{"formula": "orthorhombic Al3PAsSb", "sg": "C222", "xc": "HSE06", "E_f [eV atom⁻¹]": -0.50}
{"formula": "Fe5Ru", "sg": "Cmmm", "xc": "rev-vdW-DF2", "remark": "doubtful: it includes the strain energy of another functional's geometry", "E_f [eV atom⁻¹]": 0.09}
{"formula": "monoclinic TaCr2S6", "sg": "C2/m", "xc": "r2SCAN+rVV10", "E_f [eV atom⁻¹]": -1.04}
{"formula": "AgCu", "sg": "P4/mmm", "xc": "PBEsol", "E_f [eV atom⁻¹]": 0.10}
{"formula": "hexagonal Sc2ZnAl3", "sg": "P6_3/mmc", "xc": "vdW-DF3-opt2", "E_f [eV atom⁻¹]": -0.47}
{"formula": "cubic AlTaO4", "sg": "F-43m", "xc": "r2SCAN", "E_f [eV atom⁻¹]": -3.11}
{"formula": "orthorhombic BaSrHgSb2", "sg": "Cmc2_1", "xc": "r2SCAN+D3(BJ)", "remark": "doubtful: it includes the strain energy of another functional's geometry", "E_f [eV atom⁻¹]": -1.02}
{"formula": "orthorhombic ZrGeO4", "sg": "Pmn2_1", "xc": "r2SCAN", "E_f [eV atom⁻¹]": -2.67}
{"formula": "trigonal Pt3Si2", "sg": "P-3m1", "xc": "LDA", "E_f [eV atom⁻¹]": -0.55}
{"formula": "Li3MgZn6Al2", "sg": "R3m", "xc": "PBEsol", "E_f [eV atom⁻¹]": -0.15}
{"formula": "SnW4S3Se7", "sg": "P3m1", "xc": "LDA", "E_f [eV atom⁻¹]": -0.34}
{"formula": "monoclinic YScGe2O7", "sg": "C2", "xc": "HSE06", "E_f [eV atom⁻¹]": -2.71}
{"formula": "tetragonal BaPtCd3", "sg": "I4mm", "xc": "r2SCAN", "E_f [eV atom⁻¹]": -0.47}
{"formula": "trigonal TiPd2O6", "sg": "P-31m", "xc": "PBEsol", "E_f [eV atom⁻¹]": -1.26}
{"formula": "hexagonal Mg3PtAl3Si2", "sg": "P-62m", "xc": "rSCAN", "remark": "doubtful: it includes the strain energy of another functional's geometry", "E_f [eV atom⁻¹]": -0.45}
{"formula": "orthorhombic KVTe3", "sg": "C222_1", "xc": "HSE06", "E_f [eV atom⁻¹]": -0.58}
{"formula": "tetragonal Pb4ZnS3Se2", "sg": "I4mm", "xc": "PBEsol", "E_f [eV atom⁻¹]": -0.49}
{"formula": "BaCu2AsP", "sg": "I4mm", "xc": "LDA", "E_f [eV atom⁻¹]": -0.56}
{"formula": "thortveitite-type Lu2Si2O7", "xc": "r2SCAN+D3(BJ)-ATM", "E_f [eV atom⁻¹]": -3.52}
{"formula": "Ir2Ni4In2BC", "sg": "I4/mmm", "xc": "LDA", "E_f [eV atom⁻¹]": -0.11}
{"formula": "triclinic Pd2P4S5O7", "sg": "P1", "xc": "r2SCAN", "E_f [eV atom⁻¹]": -1.21}
{"formula": "monoclinic LiHg2TlSe2O2", "sg": "C2", "xc": "MACE-MPA-0 (machine-learned potential)", "E_f [eV atom⁻¹]": -0.61}
{"formula": "tetragonal TaRu2Si", "sg": "P4/mmm", "xc": "HSE06", "remark": "doubtful: it includes the strain energy of another functional's geometry", "E_f [eV atom⁻¹]": -0.69}
{"formula": "tetragonal CaNiCuSi2", "sg": "I-4m2", "xc": "r2SCAN", "E_f [eV atom⁻¹]": -0.52}
{"formula": "cubic IrRhCdGa", "sg": "F-43m", "xc": "PET-OMAD-S (machine-learned potential)", "E_f [eV atom⁻¹]": -0.22}
{"formula": "HfCu2Si2", "sg": "I4/mmm", "xc": "SevenNet-0 (machine-learned potential)", "E_f [eV atom⁻¹]": -0.43}
{"formula": "PtPdAgGa", "sg": "P4mm", "xc": "r2SCAN", "E_f [eV atom⁻¹]": -0.45}
{"formula": "LuTi2Ga4", "sg": "I4/mmm", "xc": "PET-OMAD-S (machine-learned potential)", "E_f [eV atom⁻¹]": -0.56}
{"formula": "hexagonal NbMoPt6", "sg": "P-6m2", "xc": "HSE06", "E_f [eV atom⁻¹]": -0.54}
{"formula": "monoclinic Sr2SbAs5", "sg": "Cm", "xc": "HSE06", "remark": "doubtful: it includes the strain energy of another functional's geometry", "E_f [eV atom⁻¹]": -0.63}
{"formula": "orthorhombic ZrSnO4", "sg": "Cmmm", "xc": "RPA@r2SCAN", "E_f [eV atom⁻¹]": -2.77}
{"formula": "Ca2TiO4", "sg": "Pbam", "xc": "vdW-DF-cx", "E_f [eV atom⁻¹]": -3.48}